Simulation summary

r²SCAN+SOC gives YTe2 (100) in P4/nmm, #129 (film 6.6 angstroms in thickness) a density of states within about 0.2 eV of the Fermi level of 0.641 states/eV per atom.
DFT-PBEsol predicts that a (001) film of MgLa3Al (about 11 Å thick ({110} on the underlying tetragonal axes)) has a density of states within about 0.2 eV of the Fermi level of 1.060 states/eV per atom.
DFT-r2SCAN predicts that the (100) surface of AuAl in Pnma (12.4 Å film) (remark: doubtful) has a density of states within about 0.2 eV of the Fermi level of 0.341 states/eV per atom.
DFT-PBEsol gives Y4SiGeS2 (100) in I-4m2, #119 (film 5.6 angstroms in thickness) a density of states within about 0.2 eV of the Fermi level of 0.155 states/eV per atom.
r²SCAN+D3(BJ)-ATM predicts that Zr2Zn3 (100) in P4/mbm, #127 (film 9.7 angstroms in thickness) has a density of states within about 0.2 eV of the Fermi level of 0.603 states/eV per atom.
DFT-HSE06 predicts that LaAg3Zn2 (10-10) in P63/mmc, #194 (film 7.9 angstroms in thickness) (remark: doubtful: the cells may differ in a second way, such as a distortion that only some of them made, so their differences needn't come from the stated change) has a density of states within about 0.2 eV of the Fermi level of 0.370 states/eV per atom.
DFT-PBEsol predicts that the (11-20) surface of Mn2Co2SiGe in P-6m2 (4.0 Å film) has a density of states within about 0.2 eV of the Fermi level of 0.978 states/eV per atom, a spin polarisation near the Fermi level of -0.14 % and a largest spin moment on one atom of 2.526 μB.
HISS+SOC predicts that the (100) surface of IrPt in P4/nmm (9.6 Å film) has a density of states within about 0.2 eV of the Fermi level of 0.742 states/eV per atom.
MS-PBEl predicts that Ti3Cr2N5 (001) in Immm, #71 (film 14.6 angstroms in thickness) has a density of states within about 0.2 eV of the Fermi level of 0.334 states/eV per atom, a spin polarisation near the Fermi level of -30.85 % and a largest spin moment on one atom of 2.492 μB.
r²SCAN+D3(BJ) predicts that Sr2MgIn2 in P4/mbm, #127 has a density of states within about 0.2 eV of the Fermi level of 0.696 states/eV per atom.
DFT-r2SCAN predicts that Ru2PtCuAl2 (010) in Cmmm, #65 (film 12.6 angstroms in thickness) has a density of states within about 0.2 eV of the Fermi level of 0.829 states/eV per atom.
DFT-HSE06 gives Au2SnSb2 in R-3m, #166 a density of states within about 0.2 eV of the Fermi level of 0.408 states/eV per atom.
r²SCAN+rVV10 gives LaScNiP2 (10-10) in P63mc, #186 (film 6.9 angstroms in thickness) a density of states within about 0.2 eV of the Fermi level of 0.549 states/eV per atom.
vdW-DF3-opt1 predicts that Ti3Cu2Ga (101) in P4/mmm, #123 (film 10.8 angstroms in thickness) has a density of states within about 0.2 eV of the Fermi level of 1.331 states/eV per atom.
BEEF-vdW gives Ga5NAs4 in Imm2, #44 a density of states within about 0.2 eV of the Fermi level of 0.017 states/eV per atom.
DFT (LDA) gives a slab model of the (100) surface of YNi2Zn4 (approximately 10 Å thick, indexed in the ordered unit cell, with Mg on the outermost Zn sites) a density of states within about 0.2 eV of the Fermi level of 0.695 states/eV per atom.